Computed values

r2SCAN predicts that 3R β-CuSCN (R3m) has an averaged Cu self-IFC of 81 N/m, an averaged C self-IFC of 749 N/m, an averaged N self-IFC of 648 N/m and an averaged S self-IFC of 240 N/m.
r²SCAN+rVV10 predicts that TlLuSe2 (R-3m) (at a temperature of 300 K) has a phononic part of the thermal conductivity of 1.6 W/m-K, a lattice thermal conductivity κ_pure of isotopically pure material of 1.6 W/m-K, a lattice thermal conductivity at a crystallite size of 100 nm of 1.2 W/m-K, a lattice thermal diffusivity of 1.1 mm²/s, a constant-volume heat capacity of 1.47 MJ/(m³ K) and a heat-capacity-weighted mean anharmonic linewidth relative to frequency (%) of 2.6.